[PBEsol on HSE06 geometries] sinoite (disilicon dinitride oxide), N-site C adjacent to N-site C, charge -1, spin 1/2, about C1 symmetry, nucleus: Si with 1 O at 1.64 Å, 2 N at 1.72 to 1.73 Å and 1 C at 1.79 Å, 1.79 Å from the atom with the most spin (remark: the isotropic part lacks core polarization): ²⁹Si a_iso = 23.3 MHz, anisotropic HF interaction constant b for ²⁹Si (defined by A∥ = a + 2b) = -1.35 MHz
[PBEsol on HSE06 geometries] hafnium silicate [No. 141], Hf-site La adjacent to O-site F, charge -1, spin 1/2, about Cs symmetry, nucleus: O with 1 Si at 1.64 Å and 2 Hf at 2.08 to 2.18 Å, 1.64 Å from the atom with the most spin (remark: this charge is never the stable one): ¹⁷O A_iso = -92.5 MHz, anisotropic part b of the ¹⁷O hyperfine interaction (A∥ = a_iso + 2b) = -9.29 MHz, eQV_zz/h at the ¹⁷O nucleus = -2.46 MHz, net spin within the atom's Voronoi cell = 0.070 electrons